Calculations on CdZn2O3 [Imm2] (on the lattice of MgZn2O3) with PW91 yield a calculated bandgap energy of 0.33 eV.

Calculations on cubic SRO [Pm-3m] with r²SCAN (remark: doubtful) yield a net magnetic moment μ of 0.42 μ_B/atom. As measured, SrRuO3 (orthorhombic perovskite, Pnma) has a saturation moment per atom of 0.28 μB.